DFT results

MACE-MPA-0 (machine-learned potential) gives Ag2 Ni1 Zn5 (I4/mmm, no. 139) (remark: doubtful: it relaxed to a cell whose proportions differ from the given one's by over 8%) a Hill shear modulus of 31.89 GPa, a Hill-averaged Young's modulus of 85.74 GPa, a C$_{11}$ of 129.7 GPa, a C$_{12}$ of 73.16 GPa, a C$_{13}$ of 82.50 GPa and a C$_{33}$ of 97.95 GPa.

PET-OMAD-S (machine-learned potential) gives Ag2 Ba1 Ga1 Ge1 (P4/nmm, no. 129) a Hill shear modulus of 23.04 GPa, a Hill-averaged Young's modulus of 61.25 GPa, a C$_{11}$ of 97.49 GPa, a C$_{12}$ of 28.44 GPa, a C$_{13}$ of 50.57 GPa and a C$_{33}$ of 84.94 GPa.

PET-OMAD-S (machine-learned potential) predicts that As3 P1 Sr6 (Cm, no. 8) has a Hill shear modulus of 15.99 GPa, a Hill-averaged Young's modulus of 41.45 GPa, a frequency of the highest optical mode at Γ in the computed cell of 215.6 cm⁻¹, a ΔH$_{mix}$ relative to Sr$_3$P$_2$ (P-3m1) and Sr$_3$As$_2$ (P-3m1) of 1.702 meV atom⁻¹, a VRH Poisson's ratio of 0.296 and a polycrystalline longitudinal elastic wave velocity v$_l$ of 3.636 km s⁻¹.

PET-MAD-S 1.6 (machine-learned potential) predicts that Sr2Pd4AuGa3 (P-4m2) has a Hill shear modulus of 16.87 GPa, a Hill-averaged Young's modulus of 47.50 GPa, a C$_{11}$ of 113.2 GPa, a C$_{12}$ of 53.71 GPa, a C$_{13}$ of 84.13 GPa and a C$_{33}$ of 121.6 GPa.

PET-OMAD-S (machine-learned potential) gives In2 La1 Mg1 Pd4 (R-3m, no. 166) a Hill shear modulus of 22.88 GPa, a Hill-averaged Young's modulus of 63.40 GPa, a C$_{11}$ of 146.2 GPa, a C$_{12}$ of 92.90 GPa, a C$_{13}$ of 70.67 GPa and a C$_{33}$ of 99.94 GPa.

PET-OMat-S (machine-learned potential) predicts that Al1 Ga3 N6 Sc2 (Cmmm, no. 65) has a Hill shear modulus of 133.4 GPa, a Hill-averaged Young's modulus of 326.6 GPa, a VRH Poisson's ratio of 0.225, a polycrystalline longitudinal elastic wave velocity v$_l$ of 8.252 km s⁻¹, a shear sound speed (polycrystalline) of 4.918 km s⁻¹ and a Debye temperature from elastic constants of 745.1 K.

DFT (PBEsol) predicts that Au1 Ba2 Sr6 (Fm-3m, no. 225) has a Hill shear modulus of 6.09 GPa, a Hill-averaged Young's modulus of 15.96 GPa, a C$_{11}$ of 18.26 GPa, a C$_{12}$ of 11.80 GPa, a C$_{44}$ of 9.31 GPa and a VRH Poisson's ratio of 0.309.

PET-OMat-S (machine-learned potential) predicts that BaRuIrGe2 (I-4m2) has a Hill shear modulus of 47.46 GPa, a Hill-averaged Young's modulus of 112.8 GPa, a C$_{11}$ of 154.8 GPa, a C$_{12}$ of 49.83 GPa, a C$_{13}$ of 28.77 GPa and a C$_{33}$ of 68.78 GPa.

PET-OMat-S+D3(BJ) (machine-learned potential) gives Ag1 In1 S1 Te1 (Cc, no. 9) a Hill shear modulus of 13.23 GPa, a Hill-averaged Young's modulus of 36.17 GPa, a VRH Poisson's ratio of 0.367, a polycrystalline longitudinal elastic wave velocity v$_l$ of 3.353 km s⁻¹, a shear sound speed (polycrystalline) of 1.538 km s⁻¹ and a Debye temperature from elastic constants of 169.2 K.

PET-OMAD-S (machine-learned potential) predicts that BaMg2AuAg (I4mm) has a Hill shear modulus of 15.65 GPa, a Hill-averaged Young's modulus of 41.83 GPa, a C$_{11}$ of 56.62 GPa, a C$_{12}$ of 33.38 GPa, a C$_{13}$ of 34.31 GPa and a C$_{33}$ of 66.36 GPa.

MACE-MPA-0 (machine-learned potential) predicts that MgPt4Pd4 (I4/mmm) has a Hill shear modulus of 61.84 GPa, a Hill-averaged Young's modulus of 166.2 GPa, a C$_{11}$ of 265.2 GPa, a C$_{12}$ of 107.7 GPa, a C$_{13}$ of 156.1 GPa and a C$_{33}$ of 221.8 GPa.

PET-OMat-S (machine-learned potential) predicts that CsCl-type YRh has a Hill shear modulus of 43.59 GPa, a Hill-averaged Young's modulus of 115.1 GPa, a C$_{11}$ of 189.6 GPa, a C$_{12}$ of 65.04 GPa, a C$_{44}$ of 34.22 GPa and a VRH Poisson's ratio of 0.320.

PET-OMat-S (machine-learned potential) predicts that Ni1 Rh4 (Immm, no. 71) has a Hill shear modulus of 122.4 GPa, a Hill-averaged Young's modulus of 313.0 GPa, a VRH Poisson's ratio of 0.278, a polycrystalline longitudinal elastic wave velocity v$_l$ of 5.863 km s⁻¹, a shear sound speed (polycrystalline) of 3.249 km s⁻¹ and a Debye temperature from elastic constants of 452.9 K.

MACE-MPA-0+D3(BJ) (machine-learned potential) predicts that Ga1 In3 O8 Pb2 (R-3m, no. 166) has a Hill shear modulus of 30.22 GPa, a Hill-averaged Young's modulus of 83.02 GPa, a frequency of the highest optical mode at Γ in the computed cell of 563.8 cm⁻¹, a ΔH$_{mix}$ relative to PbIn$_2$O$_4$ (Fd-3m) and PbGa$_2$O$_4$ (Fd-3m) of -13.28 meV atom⁻¹, a VRH Poisson's ratio of 0.373 and a polycrystalline longitudinal elastic wave velocity v$_l$ of 4.403 km s⁻¹.

PET-MAD-S 1.6 (machine-learned potential) predicts that La3Y5ScGa6 (F222) has a Hill shear modulus of 16.62 GPa, a Hill-averaged Young's modulus of 45.19 GPa, a frequency of the highest optical mode at Γ in the computed cell of 229.5 cm⁻¹, a ΔH$_{mix}$ relative to LaSc$_2$Ga$_2$ (I4/mmm) and LaY$_2$Ga$_2$ (I4/mmm) of 4.472 meV atom⁻¹, a VRH Poisson's ratio of 0.360 and a polycrystalline longitudinal elastic wave velocity v$_l$ of 3.726 km s⁻¹.

PET-MAD-S 1.6 (machine-learned potential) predicts that Mo1 Si2 Zr2 (P4/mbm, no. 127) has a Hill shear modulus of 115.1 GPa, a Hill-averaged Young's modulus of 277.5 GPa, a C$_{11}$ of 334.1 GPa, a C$_{12}$ of 94.44 GPa, a C$_{13}$ of 76.06 GPa and a C$_{33}$ of 266.1 GPa.

DFT (PBEsol) gives InBiTe (Pnma) a Hill shear modulus of 14.03 GPa, a Hill-averaged Young's modulus of 35.38 GPa and a VRH Poisson's ratio of 0.260.

PET-OMAD-S (machine-learned potential) predicts that Ca1 Ga5 Sc4 (P4/mmm, no. 123) has a Hill shear modulus of 31.80 GPa, a Hill-averaged Young's modulus of 82.76 GPa, a C$_{11}$ of 81.25 GPa, a C$_{12}$ of 64.28 GPa, a C$_{13}$ of 61.33 GPa and a C$_{33}$ of 87.79 GPa.

DFT (PBEsol) predicts that Ag1 Au3 Sb4 Sn4 (P-43m, no. 215) has a Hill shear modulus of 7.98 GPa, a Hill-averaged Young's modulus of 23.12 GPa, a frequency of the highest optical mode at Γ in the computed cell of 128.8 cm⁻¹, a ΔH$_{mix}$ relative to AgSnSb (F-43m) and AuSnSb (F-43m) of 0.503 meV atom⁻¹, a VRH Poisson's ratio of 0.448 and a polycrystalline longitudinal elastic wave velocity v$_l$ of 3.068 km s⁻¹.

MACE-MPA-0 (machine-learned potential) gives Ag3 B2 Ga1 O12 Zn6 (I222, no. 23) a Hill shear modulus of 42.52 GPa, a Hill-averaged Young's modulus of 115.2 GPa, a frequency of the highest optical mode at Γ in the computed cell of 823.7 cm⁻¹, a ΔH$_{mix}$ relative to AgZn$_2$BO$_4$ (I-42m) and AgZn$_2$GaO$_4$ (I-42m) of 8.786 meV atom⁻¹, a VRH Poisson's ratio of 0.355 and a polycrystalline longitudinal elastic wave velocity v$_l$ of 5.636 km s⁻¹.

MACE-MPA-0 (machine-learned potential) predicts that Fe1 Ga6 Ni1 (Pmn2$_1$, no. 31) has a Hill shear modulus of 45.71 GPa, a Hill-averaged Young's modulus of 116.7 GPa, a frequency of the highest optical mode at Γ in the computed cell of 297.0 cm⁻¹, a ΔH$_{mix}$ relative to NiGa$_3$ (P42/mnm) and FeGa$_3$ (P42/mnm) of -7.697 meV atom⁻¹, a VRH Poisson's ratio of 0.277 and a polycrystalline longitudinal elastic wave velocity v$_l$ of 4.639 km s⁻¹.

PET-OMat-S (machine-learned potential) predicts that Ga4 Ir2 Sr3 (C2/m, no. 12) has a Hill shear modulus of 21.86 GPa, a Hill-averaged Young's modulus of 56.82 GPa, a VRH Poisson's ratio of 0.300, a polycrystalline longitudinal elastic wave velocity v$_l$ of 3.287 km s⁻¹, a shear sound speed (polycrystalline) of 1.758 km s⁻¹ and a Debye temperature from elastic constants of 202.2 K.

r2SCAN meta-GGA gives Al3 Cu2 Ni1 Sc2 Zr1 (Amm2, no. 38) (remark: doubtful) a Hill shear modulus of 60.20 GPa, a Hill-averaged Young's modulus of 154.4 GPa, a VRH Poisson's ratio of 0.282, a polycrystalline longitudinal elastic wave velocity v$_l$ of 6.245 km s⁻¹, a shear sound speed (polycrystalline) of 3.440 km s⁻¹ and a Debye temperature from elastic constants of 450.7 K.

DFT (PBEsol) gives P1 Rb2 Tl1 (Amm2, no. 38) a Hill shear modulus of 7.32 GPa, a Hill-averaged Young's modulus of 19.14 GPa, a VRH Poisson's ratio of 0.308, a polycrystalline longitudinal elastic wave velocity v$_l$ of 2.401 km s⁻¹, a shear sound speed (polycrystalline) of 1.265 km s⁻¹ and a Debye temperature from elastic constants of 126.5 K.

MACE-MPA-0 (machine-learned potential) predicts that H1 K1 Pd1 (Cmcm, no. 63) has a Hill shear modulus of 7.41 GPa, a Hill-averaged Young's modulus of 19.47 GPa, a VRH Poisson's ratio of 0.314, a polycrystalline longitudinal elastic wave velocity v$_l$ of 2.777 km s⁻¹, a shear sound speed (polycrystalline) of 1.445 km s⁻¹ and a Debye temperature from elastic constants of 169.6 K.

DFT (PBEsol) predicts that ScAl2B3N6 (Cm) has a Hill shear modulus of 67.53 GPa, a Hill-averaged Young's modulus of 183.9 GPa and a VRH Poisson's ratio of 0.362.

MACE-MPA-0 (machine-learned potential) predicts that Cu1 Ga1 O6 Si1 Sn1 (R3, no. 146) has a Hill shear modulus of 65.47 GPa, a Hill-averaged Young's modulus of 173.9 GPa, a C$_{11}$ of 334.3 GPa, a C$_{12}$ of 171.6 GPa, a C$_{13}$ of 87.43 GPa and a C$_{33}$ of 220.8 GPa.

PET-OMat-S (machine-learned potential) gives Co1 Ni3 Pt3 (R3m, no. 160) a Hill shear modulus of 87.96 GPa, a Hill-averaged Young's modulus of 232.1 GPa, a C$_{11}$ of 371.6 GPa, a C$_{12}$ of 160.1 GPa, a C$_{13}$ of 132.2 GPa and a C$_{33}$ of 339.7 GPa.

CHGNet 0.3.0 (machine-learned potential) gives Co4 Mo1 (C2/m, no. 12) a Hill shear modulus of 74.38 GPa, a Hill-averaged Young's modulus of 200.4 GPa, a C$_{11}$ of 291.3 GPa, a C$_{12}$ of 166.6 GPa, a C$_{13}$ of 194.7 GPa and a C$_{33}$ of 275.1 GPa.

MEAM (force field) predicts that Co1 Mn4 Ni3 (Fmm2, no. 42) (remark: not the ground state) has a Hill shear modulus of 59.74 GPa, a Hill-averaged Young's modulus of 159.5 GPa, a frequency of the highest optical mode at Γ in the computed cell of 264.2 cm⁻¹, a ΔH$_{mix}$ relative to MnCo (Pmma) and MnNi (Pmma) of 0.336 meV atom⁻¹, a VRH Poisson's ratio of 0.335 and a polycrystalline longitudinal elastic wave velocity v$_l$ of 5.457 km s⁻¹.

r2SCAN+D3(BJ) predicts that S3 Te1 W2 (R3m, no. 160) has a Hill shear modulus of 39.59 GPa, a Hill-averaged Young's modulus of 96.74 GPa, a C$_{11}$ of 226.4 GPa, a C$_{12}$ of 47.62 GPa, a C$_{13}$ of 13.70 GPa and a C$_{33}$ of 52.22 GPa.

MACE-MPA-0 (machine-learned potential) predicts that Se3 Te5 V9 (P1, no. 1) has a Hill shear modulus of 29.84 GPa, a Hill-averaged Young's modulus of 75.13 GPa, a frequency of the highest optical mode at Γ in the computed cell of 216.0 cm⁻¹, a VRH Poisson's ratio of 0.259, a polycrystalline longitudinal elastic wave velocity v$_l$ of 3.737 km s⁻¹ and a shear sound speed (polycrystalline) of 2.132 km s⁻¹.